[r²SCAN+rVV10] substrate-free ZrO2 film 8 cation layers thick, cut parallel to the (001) plane of the tetragonal P42/nmc crystal, indexed on a 3.6 × 3.6 × 5.2 Å cell, with 2 H2O taken up on each face per 26 Å² cell (remark: not checked against measurements; it may have no barrier to the lower form; only metastable): cation sublattice layer spacing L1–L2 (L1 at the surface, both faces averaged) = 2.570 Å, cation sublattice layer spacing L2–L3 (L1 at the surface, both faces averaged) = 2.579 Å, cation sublattice layer spacing L3–L4 (L1 at the surface, both faces averaged) = 2.589 Å, cation sublattice layer spacing L4–L5 (L1 at the surface, both faces averaged) = 2.593 Å
[r²SCAN+rVV10] a free-standing (-111) film of 2 cation layers cut from monoclinic (P21/c) Hf0.5Zr0.5O2, Hf and Zr in alternate planes, in-plane lattice relaxed, with areas as cut, bare (remark: not checked against measurements): interplanar spacing of cation planes 1 and 2, indexed from the surface with the higher vacuum energy level = 3.231 Å
[r²SCAN+rVV10] isolated slab with 8 metal-atom layers built from bulk ferroelectric Pca21 HfO2 in the (001) orientation, polar axis c, with 2 H2O taken up on each face per 26 Å² cell, faces named by its polarization as cut (remark: not checked against measurements; the film left that phase as it relaxed, and what it became depends on the search): d_1,2 (cation layers numbered from the P+ surface) = 2.771 Å, d_2,3 (cation layers numbered from the P+ surface) = 2.323 Å, d_3,4 (cation layers numbered from the P+ surface) = 2.821 Å, d_4,5 (cation layers numbered from the P+ surface) = 2.300 Å, d_5,6 (cation layers numbered from the P+ surface) = 2.821 Å, d_6,7 (cation layers numbered from the P+ surface) = 2.317 Å